We ran r2SCAN on monoclinic V4AgAuS8 (space group Cm) (remark: doubtful: two programs disagree under PBEsol) and found that its extinction coefficient at 589 nm is 2.380.
When monoclinic ordered OsSi0.5Ge0.5 (space group P2_1) is calculated with r2SCAN (remark: doubtful: two programs disagree under PBEsol), the extinction coefficient at 589 nm is 1.737.
When tetragonal FeIn3 (space group P4_2/mnm) is calculated with PBEsol (remark: doubtful: two programs disagree under PBEsol), the extinction coefficient at 589 nm is 2.113.
We ran PBEsol on Zn8SeTe7 (space group Pmm2) (remark: doubtful) and found that its extinction coefficient at 589 nm is 0.258 and its extinction coefficient at 193 nm is 2.517.